{"formula": "Sc2Pt4InGe", "sg": "Amm2", "xc": "r²SCAN", "real permittivity ε′ at 633 nm": 1.0, "dielectric loss factor ε″ at 633 nm wavelength": 18}
{"formula": "LuI3", "sg": "R-3", "xc": "r2SCAN+rVV10", "EFG Vzz (Lu) [×10²¹ V/m²]": -0.86, "ηQ(Lu)": 0.00, "Lu quadrupolar coupling magnitude [MHz]": 72.6, "frequency of the uppermost Lu NQR line [MHz]": 15.6, "EFG Vzz (I) [×10²¹ V/m²]": -18.4, "ηQ(I)": 0.14}
{"formula": "WRh5", "sg": "Amm2", "xc": "r²SCAN", "plasma frequency [eV]": 5.41, "Fermi-surface rms average of vF [×10⁵ m/s]": 4.05, "interconnect figure of merit ρλ [×10⁻¹⁶ Ω m²]": 7.29, "minimum plasma frequency [eV]": 3.40, "ωp,max [eV]": 6.75, "resistivity × MFP along the best axis [×10⁻¹⁶ Ω m²]": 5.01}
{"formula": "V6IrSb", "sg": "Pm-3", "case": "Mössbauer hyperfine parameters of 121Sb", "xc": "r²SCAN", "Sb Mössbauer isomer shift with respect to InSb [mm/s]": 3.28, "e²qQ for Sb [mm/s]": 0.00}
{"formula": "C16H16N2O5S", "sg": "P21", "xc": "r2SCAN+rVV10", "E_form [eV atom⁻¹]": -0.23}
{"formula": "PbPdP2O7", "sg": "Pnma", "xc": "HSE06", "calculated Eg [eV]": 2.54}
{"formula": "La4GeBiS2", "sg": "P2/m", "xc": "r2SCAN+rVV10", "La 5d PDOS per atom integrated over occupied states": 2.0, "La 4f PDOS per atom integrated over occupied states": 0.2, "DOS-weighted average of E − EF over occupied La 4f states [eV]": -1.92, "Ge 4s PDOS per atom integrated over occupied states": 1.4, "DOS-weighted average of E − EF over occupied Ge 4s states [eV]": -7.51, "Ge 4p PDOS per atom integrated over occupied states": 3.0}
{"formula": "Ca5Rh2", "sg": "C2/m", "xc": "r²SCAN", "worst-axis resistivity scaling figure of merit ρ0 × λ [×10⁻¹⁶ Ω m²]": 30.0}
{"formula": "BaIr6Al12", "sg": "R-3m", "xc": "r²SCAN", "DOS at EF with SOC [per eV per atom]": 0.29}
{"formula": "Ce2Rh6P", "sg": "Fm-3m", "xc": "r²SCAN", "interband ε2 at 0.5 eV": 61, "interband ε2 at 0.75 eV": 48, "interband ε2 at 1 eV": 32, "interband ε2 at 1.25 eV": 22, "interband ε2 at 1.5 eV": 23, "interband ε2 at 2 eV": 22}
{"formula": "FrSi(P2O7)F", "sg": "P2_1", "xc": "r²SCAN", "EFG Vzz (Fr) [×10²¹ V/m²]": 7.12, "ηQ(Fr)": 0.82, "EFG Vzz (Si) [×10²¹ V/m²]": -1.07, "ηQ(Si)": 0.22, "EFG Vzz (F) [×10²¹ V/m²]": 12.4, "ηQ(F)": 0.05}
{"formula": "Ba(NH3)(BH4)2", "sg": "Pnma", "xc": "r2SCAN shifted to the HSE06 gap", "refractive index for 589 nm light polarised parallel to the a-axis": 1.64, "RI at 589 nm (along b)": 1.63, "n (E ∥ c, λ = 589 nm)": 1.64}
{"formula": "Sc2CuAgSn2", "sg": "P3m1", "xc": "r²SCAN", "L*": 78, "a*": 3, "CIELAB b* (+ yellow, − blue)": 5, "CIELAB chroma": 6}
{"formula": "Sc2Zn3Al3", "sg": "Pmmm", "xc": "r²SCAN", "Sc–Zn nearest-neighbor distance [Å]": 2.86, "Zn–Al nearest-neighbor distance [Å]": 2.86, "first-neighbor distance r(Al–Al) [Å]": 2.87}
{"formula": "Y4SnCBi", "sg": "Cmcm", "xc": "r²SCAN", "DOS-weighted average of E − EF over occupied C 2p states [eV]": -2.76, "Bi 6s PDOS per atom integrated over occupied states": 1.6, "DOS-weighted average of E − EF over occupied Bi 6s states [eV]": -11.65, "Bi 6p PDOS per atom integrated over occupied states": 3.9, "DOS-weighted average of E − EF over occupied Bi 6p states [eV]": -3.21}
{"formula": "BaPt4Ge", "sg": "C2/m", "xc": "r²SCAN", "real permittivity ε′ at 633 nm": -0.55, "dielectric loss factor ε″ at 633 nm wavelength": 20}